Computed values

Within r2SCAN, Ac6WO12 (R-3) is found to have a formation energy of -3.4 eV atom⁻¹.
Within r2SCAN, CaPtSiO5 (P-1) is found to have a formation energy of -2.2 eV atom⁻¹.
Within r2SCAN, Co2Ta5O14 (P4_2/mnm, No. 136) is found to have a formation energy of -2.7 eV atom⁻¹.
RbNi3In4 (R-3m, No. 166) was studied in r2SCAN+rVV10, where its formation energy equals -0.2 eV atom⁻¹.
Ni21OsO22 (P-1, No. 2) was studied in r2SCAN+U, where its formation energy equals -1.1 eV atom⁻¹.
Within r2SCAN, Cu3Al7O12 (P-31m) is found to have a formation energy of -2.7 eV atom⁻¹.
Within r2SCAN+rVV10, RaCu2TiS4 (P3_121, No. 152) is found to have a formation energy of -1.3 eV atom⁻¹.
AlTa4Se9 (P3m1) was studied in r2SCAN+D4, where its formation energy equals -0.8 eV atom⁻¹.